DFT results

At the DFT (r2SCAN) level, Ir₃Sr₂As₄ (Fmmm, orthorhombic) shows a density of electronic states at εF of 0.58 per eV per atom.
At the DFT (r2SCAN) level, Ti₆RhN₄ (Cmcm, orthorhombic) shows an ε1 at 633 nm of -4.8 and an imaginary part of the relative permittivity at 633 nm of 17.
At the DFT (r2SCAN) level, Zn₂Rh₅NiB₂ (P4/mbm, tetragonal) shows an E_f of -0.3 eV atom⁻¹.
At the hybrid DFT (HSE06) level, C24H20N4 (I-42m) shows a calculated minimum direct band gap of 3.95 eV and a calculated band gap with SOC of 3.90 eV.
At the GW (G0W0@r²SCAN) level, ordered Sr₀.₅Ca₀.₅GeN₂ (I4̄, tetragonal) shows a calculated band gap of 4.2 eV.
At the DFT (r2SCAN) level, PuNi3-type Ni₃Pr shows a resistivity × MFP, worst axis of 19.4 ×10⁻¹⁶ Ω m² and a transport spin polarization Pt of 19 %.
At the DFT (r2SCAN) level, Zn₁₁Ba (I4₁/amd, tetragonal) shows a calculated band gap of 0.0 eV.
According to DFT (r2SCAN), TaNbO5 (Pnma) has an energy separation between the two highest valence bands of 0.00 eV.
According to DFT (r2SCAN), IrTiZr (Pnma, orthorhombic) has a calculated band gap of 0.0 eV.
According to DFT (r2SCAN), CuPt₆Rh₂ (C2/m, monoclinic) has a 4d-projected local density of states at the Fermi level per eV per rhodium atom of 1.69, a 5d-projected local density of states at the Fermi level per eV per platinum atom of 1.02 and a 3d-projected local density of states at the Fermi level per eV per copper atom of 0.36.
According to DFT (r2SCAN), Ti2Ni2PdPtAl2 (P-4m2) has a resistivity × MFP, worst axis of 10.7 ×10⁻¹⁶ Ω m².
According to DFT (r2SCAN), SnGa₂Ba (Pnma, orthorhombic) has an atomic volume of 27 A^3/atom.